C7H6N4Se (space group P-1) by r2SCAN+D3(BJ) → ΔH_f 0.1 eV atom⁻¹
CoGe4Nb4Pt3 (space group Pm) by r2SCAN → ΔH_f -0.6 eV atom⁻¹